Nb2Mn3Ge (space group P63/mmc) by PBEsol+DMFT => largest lasting moment of a d shell in the paramagnet 1.293 μB, largest instantaneous moment of a d shell 2.357 μB, mass enhancement of the quasiparticles 2.615
Cu2SiSeTe2 (space group Cmc21) by PET-OMat-S+D3(BJ) (machine-learned potential) => formation energy -0.1 eV/atom
AlZr4Ge7 (space group C2), point defect Al_Ge^× (site 2 of 5), 48-atom simulation cell by HSE12s => density of states within about 0.4 eV of the Fermi level 0.194 states/eV per atom
Ti2Co2NiSi4 (space group P-3m1), Cu substituting for Co, 12.5% Cu by DFT-r2SCAN (remark: doubtful: the average over energy may be far from the value at the Fermi level itself, and can even change the other way) => density of states within about 0.4 eV of the Fermi level 0.427 states/eV per atom
SnSr4O6 (space group R-3c), point defect Ge_Sn, 1 in every 4 substituted by PBE0 => calculated widest gap near the Fermi level 5.337 eV, calculated gap between filled and empty levels 5.337 eV
NbTiCN (space group I41md), (110) face, thickness t = 7.7 Å by DFT-HSE06 => work function 3.4 eV
GaIn3PAs3 (space group P3m1) by PET-OMAD-S (machine-learned potential) => formation energy -0.2 eV/atom
phosphorus pentabromide (PBr5) (space group Pbcm), (010) face, thickness t = 8.8 Å by DFT-HSE06 (remark: doubtful: it includes the strain energy of another functional's geometry) => surface energy 0.0 J/m2
AgZrHf (space group P4/nmm) by DFT-r2SCAN => density of states within about 0.4 eV of the Fermi level 0.884 states/eV per atom
AlGa2As3 (space group R3), point defect Sn_Al (site 1 of 2), 1 in every 8 substituted by DFT (LDA) (remark: doubtful: it includes the strain energy of another functional's geometry) => substitution energy 1.6 eV
Cr2W3V3, (010)-oriented film, thickness ≈ 8 Å, indexed as {110} in the underlying tetragonal cell, Ta substituted for the outermost V by DFT-r2SCAN => work function 4.9 eV
NiPdP (space group P4/nmm), (100) face, thickness t = 14.3 Å by DFT-r2SCAN => surface energy 0.9 J/m2
Bi2Sb2S3Te3, point defect Bi_Te^× (next to 2 Bi and 1 Sb) in a sheet, 20-atom simulation cell by DFT-r2SCAN => height between the outermost atoms 7.773 Å, mean outward shift of the defect site's first shell of neighbours -0.098 Å, largest shift of a host atom 0.368 Å
TlAg2AsS4 (space group I222), (010) face, thickness t = 13.6 Å by DFT-HSE06 => ionization potential 6.0 eV
GaW4Ta2B7 (space group C2) by DFT-r2SCAN => calculated band gap 0.0 eV
In3GaPSb3 (space group R3m), (11-20) surface, 8.8 Å film by DFT-PBEsol => ionization potential 4.7 eV
AlHfC2 (space group P4/mmm), (110) face, thickness t = 11.3 Å by DFT-HSE06 (remark: doubtful: it includes the strain energy of another functional's geometry) => surface energy 1.3 J/m2
Al8Rh2Fe, (001)-oriented film, approximately 11 Å thick, indexed in the ordered unit cell, with Ga on the outermost Al sites by DFT-HSE06 => density of states within about 0.2 eV of the Fermi level 0.224 states/eV per atom, largest spin moment on one atom 2.296 μB
L12 Pd3V, point defect Be_Pd, 1 in every 24 substituted by DFT-r2SCAN (remark: doubtful) => density of states within about 0.4 eV of the Fermi level 0.758 states/eV per atom, spin polarisation near the Fermi level 62.01 %, net spin moment of the cell 13.47 μB
Ga2Pt2Mg (space group Pmmn) by DFT-r2SCAN => lattice constant b 4.297 Å, density 11.00 g/cm³, mean distance to the nearest neighbour 2.595 Å, mean distance from Ga to its 4 nearest neighbours 2.583 Å
Ba2IrO4 (space group I4/mmm) by rSCAN => density of states within about 0.4 eV of the Fermi level 0.468 states/eV per atom
Sn3InCuAu (space group P3m1), point defect v_Au^× (next to 1 Au, 1 Cu and 6 Sn), 36-atom simulation cell by DFT-r2SCAN => mean outward shift of the defect site's first shell of neighbours -0.056 Å, largest shift of a host atom 0.424 Å
Au5PdCa6 (space group C2/m), point defect Zr_Ca (next to 6 Au and 2 Pd), 1 in every 18 substituted by DFT-r2SCAN => substitution energy 0.4 eV
PdPt2 (space group I4/mmm), point defect v_Pt^×, 27-atom supercell, Pd-rich conditions by r²SCAN+SOC => formation energy 1.0 eV
Ca4Sr2Ba (space group P3m1), point defect Ba_Ca^× (next to 3 Ba, 6 Ca and 3 Sr), pure-element reservoirs, 28-atom supercell by DFT-r2SCAN => formation energy 0.0 eV
In3S4 (space group I41/amd), vanadium-for-indium substitution (6-fold site), 1 in every 12 substituted by DFT-PBEsol => lattice constant a 7.687 Å, lattice constant c 10.92 Å, mean distance from the doped site to its 6 nearest neighbours 2.438 Å, change in volume per atom -2.677 %
Cu2AgPS4 (space group Pmn21) by HSE12s => calculated widest gap near the Fermi level 2.758 eV, calculated gap between filled and empty levels 2.758 eV
IrRbCsClBr5 (space group Imm2) by DFT-PBEsol => volume 31 Å³/atom
Al5Ni2CoRu2 (space group P4/mmm) by DFT-PBEsol => elastic constant C33 332.5 GPa, elastic constant C44 122.3 GPa, largest spin moment on one atom 0.439 μB, Poisson's ratio (Hill average) 0.267, longitudinal speed of sound in a polycrystal 6.921 km/s, transverse speed of sound in a polycrystal 3.903 km/s
NiCo2W (space group I-4m2) by DFT-HSE06 => calculated band gap 0.0 eV
CrSrBaO4 (space group P21/m), (100) face, thickness t = 11.1 Å by DFT-HSE06 => largest spin moment on one atom 1.599 μB
Sn4GeSi7 (space group Cm), neutral Sn vacancy (site 4 of 4), 36-atom cell by DFT-r2SCAN (remark: doubtful: a label or description may not fit the structure that was computed) => mean outward shift of the defect site's first shell of neighbours -0.771 Å